Computed values

When a parallel bilayer of GaSe-type AlSe on HfSe2 midway between AbC AbbA and AbC BccB stacking (stacking listed bottom to top, anions in uppercase, layers strained to a common in-plane lattice constant) is calculated with optB86b-vdW (remark: not checked against measurements), the electrostatic potential step (vacuum above minus below) is 80.2 mV. When a bilayer of GaSe-type Ga2SSe (Se-Ga-Ga-S from the bottom) on GaS in AbbA BccB stacking (sites lettered from the bottom, anions in capitals, strained to a common lattice) is calculated with HSE06-D3(BJ) on r2SCAN+rVV10 geometries (remark: not checked against measurements), the electrostatic potential step (vacuum above minus below) is -220.2 mV. When a bilayer of GaSe-type Ga2SeTe (Se-Ga-Ga-Te from the bottom) on SnSe2 midway between AbC AccA and AbC BaaB stacking (stacking listed bottom to top, anions in uppercase, layers strained to a common in-plane lattice constant) is calculated with HSE06-D3(BJ) on r2SCAN+rVV10 geometries (remark: not checked against measurements), the electrostatic potential step (vacuum above minus below) is 369.5 mV. We ran rev-vdW-DF2 on a bilayer of PtSSe (S-Pt-Se from the bottom) midway between AbC AbC and AbC BcA stacking (atomic planes listed from the bottom, A/B/C for anions and a/b/c for cations) (remark: not checked against measurements) and found that its electrostatic potential step (vacuum above minus below) is 1188.0 mV. We ran optB86b-vdW on an antiparallel bilayer of H-WTe2 on HfS2 in AbC BaB stacking (stacking listed bottom to top, anions in uppercase, layers strained to a common in-plane lattice constant) (remark: not checked against measurements; rough, as the gap is nearly or fully closed) and found that its electrostatic potential step (vacuum above minus below) is 440.7 mV, its interlayer shear mode of rigid layers is 9.4 cm-1 and its interlayer breathing mode of rigid layers is 26.3 cm-1. When a HfSSe (S-Hf-Se from the bottom) on SnS2 bilayer midway between AbC AbC and AbC BcA stacking (stacking listed bottom to top, anions in uppercase, layers strained to a common in-plane lattice constant) is calculated with optB86b-vdW (remark: not checked against measurements), the electrostatic potential step (vacuum above minus below) is 34.0 mV. We ran HSE06-D3(BJ) on r2SCAN+rVV10 geometries on AbBcA BaCcB-stacked bilayer In2S3 (α-In2Se3 structure) with the tetrahedral sides facing outward (4 GPa out-of-plane compression, bottom-to-top site notation, anions capitalized) (remark: not checked against measurements; a layer's own planes slip at some shifts, so it may keep its form only by symmetry) and found that its electrostatic potential step (vacuum above minus below) is -7.1 mV. We ran HSE06-D3(BJ) on r2SCAN+rVV10 geometries on a bilayer of BiTeCl (Te-Bi-Cl from the bottom) midway between AbC AcB and AbC BaC stacking (atomic planes listed from the bottom, A/B/C for anions and a/b/c for cations) (remark: not checked against measurements) and found that its electrostatic potential step (vacuum above minus below) is -2070.3 mV. We ran rev-vdW-DF2 on an antiparallel bilayer of GaSe-type AlSe on PtSe2 in AbC CbbC stacking (stacking listed bottom to top, anions in uppercase, layers strained to a common in-plane lattice constant) (remark: not checked against measurements) and found that its electrostatic potential step (vacuum above minus below) is 116.7 mV. We ran HSE06-D3(BJ) on r2SCAN+rVV10 geometries on a bilayer of GaSe-type GaInS2 (S-Ga-In-S from the bottom) on HfSe2 in AbC BccB stacking (stacking listed bottom to top, anions in uppercase, layers strained to a common in-plane lattice constant) (remark: not checked against measurements) and found that its electrostatic potential step (vacuum above minus below) is -427.5 mV. We ran rev-vdW-DF2 on a bilayer of GaSe-type Ga2SSe (Se-Ga-Ga-S from the bottom) on SnS2 in AbC CaaC stacking (stacking listed bottom to top, anions in uppercase, layers strained to a common in-plane lattice constant) (remark: not checked against measurements) and found that its electrostatic potential step (vacuum above minus below) is -225.7 mV. We ran HSE06-D3(BJ) on r2SCAN+rVV10 geometries on AbC AcB-stacked SnSSe on ZrS2, with SnSSe ordered Se-Sn-S from the bottom (stacking listed bottom to top, anions in uppercase, layers strained to a common in-plane lattice constant) (remark: not checked against measurements) and found that its electrostatic potential step (vacuum above minus below) is -282.9 mV.